Compound	Case	Functional	Remark	Isotropic 14N hyperfine splitting constant of the atom bearing the most spin density, in the +5 charge state [MHz]
V_O–NH complex near the a-SiO2/a-InGaZnO4 interface (model 2)	z = 2.3 Å into amorphous InGaZnO4, with z = 0 at interface 1	HSE06	one site in one model; the passivant doesn't stay bonded at the defect; the defect moves or rebonds away from this site; this method missed its lab check	42.3